First-principles data

crystal; symmetry; system; method; remark; result
orthorhombic ordered CrTa₀.₅Nb₀.₅C₂; Imma; Imma atomic arrangement with 46% mixed pairs; GGA-PBEsol; -; "density of states within about 0.4 eV of the Fermi level 0.577 states/eV per atom; spin polarisation near the Fermi level 27.92 %; largest spin moment on one atom 1.348 μB; energy relative to the P2/m order 10.72 meV/atom"
monoclinic SnCuTlTe₃; P2₁/m; -; vdW-DF2; -; density of states within about 0.4 eV of the Fermi level 0.267 states/eV per atom
La4GePTe2; Cmmm; -; r2SCAN meta-GGA; -; "density of states within about 0.4 eV of the Fermi level 0.329 states/eV per atom; energy relative to the P2/m order 103.2 meV/atom"
Ni2Se3S; C2/m; C2/m order with 42% unlike pairs; DFT-LDA; -; density of states within about 0.4 eV of the Fermi level 0.499 states/eV per atom
orthorhombic Mo₆Ta₅Nb; Immm; pressurized to 9 GPa; r2SCAN+SOC; -; density of states within about 0.4 eV of the Fermi level 0.665 states/eV per atom
orthorhombic VCaO₃; Pnma; -; SOGGA; -; "density of states within about 0.4 eV of the Fermi level 0.395 states/eV per atom; spin polarisation near the Fermi level 16.08 %; largest spin moment on one atom 0.265 μB"
hexagonal GaMo₃C₂; P6₃/mmc; -; HSE03; -; density of states within about 0.4 eV of the Fermi level 0.575 states/eV per atom
hexagonal AlGa₂N₂P; P6₃mc; [11̄00] axis strained uniaxially by -4.5%; r2SCAN+rVV10; -; "density of states within about 0.4 eV of the Fermi level 0.054 states/eV per atom; energy relative to the unstrained cell 17.09 meV/atom; uniaxial stress, positive in tension -8.629 GPa"
Cd4La3YPd8; R-3m; -; MS-B86bl; -; density of states within about 0.4 eV of the Fermi level 0.470 states/eV per atom
Ag2GaSbSe4; Cmme; on the lattice of Ag2InSbSe4; GGA-PBEsol; -; density of states within about 0.4 eV of the Fermi level 0.301 states/eV per atom
trigonal Fe₂SrBa₃S₉; P3m1; -; TM; not the ground state; "density of states within about 0.4 eV of the Fermi level 0.741 states/eV per atom; largest spin moment on one atom 2.105 μB"
tetragonal ordered CaAl₀.₅Ga₀.₅N; I4̄m2; -; r2SCAN-L; doubtful; density of states within about 0.4 eV of the Fermi level 0.167 states/eV per atom
tetragonal Sn₈GePb₇; P4̄; -; optPBE-vdW; -; density of states within about 0.4 eV of the Fermi level 0.215 states/eV per atom
orthorhombic ordered CdSn₀.₅Ge₀.₅As₂; Ama2; -; TM; -; density of states within about 0.4 eV of the Fermi level 0.205 states/eV per atom
hexagonal VCo₆Si₄; P6̄m2; keeping the Co₆ZrSi₄ lattice; r2SCAN meta-GGA; -; "density of states within about 0.4 eV of the Fermi level 0.745 states/eV per atom; spin polarisation near the Fermi level -15.90 %; largest spin moment on one atom 0.944 μB"
monoclinic SnNbTi₂S₈; P2/m; keeping the Hf₂NbSnS₈ lattice; optB88-vdW; -; density of states within about 0.4 eV of the Fermi level 0.380 states/eV per atom